crystal	system	functional	remark	net Bader charge of the core-ionized chlorine atom, core-hole charge included [e]	screening electrons gained by the adsorbate with the core hole (Bader count, which overstates charge transfer)
hydroxylated monoclinic HfO₂ (1̄11) facet with 2.3 terminal OH and 2.3 μ-OH groups per nm²	Cl atom (bonded to W; accepting an H bond from O; one of 2 alike) of intact adsorbed WCl6, adsorbed at a surface density of 0.76 × 10¹⁴ per cm²	r2SCAN on r2SCAN+rVV10 geometries	at best metastable, as a reacted form is lower; a bond of the surface opens; less sure, as electrons probably drifted into a level that the hole pulls down	0.09	0.24